First-principles data

Q: What does transition-state theory on r²SCAN+rVV10 give for a single Ru adatom on the Cu(111) surface alloy with 25 at.% Pb in the outermost layer (remark: not checked against measurements; the adatom is metastable, as it's lower once it enters or rearranges the surface; functionals disagree on its spin; the added element's arrangement is assumed; the prefactor is assumed, and may be tenfold off)?
A: The exchange rate per path with a surface atom at 25 °C is 9.9e-08 s⁻¹, the exchange rate per path with a surface atom at 100 °C is 0.00080 s⁻¹, the exchange rate per path with a surface atom at 250 °C is 23 s⁻¹ and the exchange rate per path with a surface atom at 400 °C is 6700 s⁻¹.